Simulation summary

B1 O3 Rh1 in P21/m, No. 11; r²SCAN; ρ 5.51 g/cc; energy relative to competing phases 218 meV/atom; E_coh per atom 5.57 eV per atom
Al3 Cu1 Ni1 in P-3m1, No. 164; r²SCAN; ρ 4.80 g/cc; energy relative to competing phases 55 meV/atom; E_coh per atom 4.27 eV per atom; Fermi-level density of states 0.28 per eV per atom
Al2 Cu2 Fe1 in I4/mmm, No. 139; r²SCAN; ρ 6.52 g/cc; energy relative to competing phases 22 meV/atom; E_coh per atom 4.15 eV per atom; Fermi-level density of states 0.32 per eV per atom
Cs6KBi3F20 in Fmm2; r2SCAN+rVV10; ρ 4.61 g/cc; energy relative to competing phases 57 meV/atom; E_coh per atom 3.66 eV per atom
Ni10Ge2BTe3 in Amm2; r²SCAN; ρ 7.20 g/cc; energy relative to competing phases 91 meV/atom; E_coh per atom 4.36 eV per atom; Fermi-level density of states 0.46 per eV per atom
In3 Ni2 Pt3 Sb2 Zr5 in C2, No. 5; r²SCAN; ρ 9.33 g/cc; energy relative to competing phases 28 meV/atom; E_coh per atom 5.36 eV per atom; Fermi-level density of states 0.65 per eV per atom
C2 Ga1 Hf3 in P63/mmc, No. 194; r²SCAN; ρ 11.63 g/cc; energy relative to competing phases 8 meV/atom; E_coh per atom 7.14 eV per atom; Fermi-level density of states 0.20 per eV per atom
Se1 Si4 Ti3 in I-4m2, No. 119; r²SCAN; ρ 4.59 g/cc; energy relative to competing phases 11 meV/atom; E_coh per atom 5.15 eV per atom; Fermi-level density of states 0.29 per eV per atom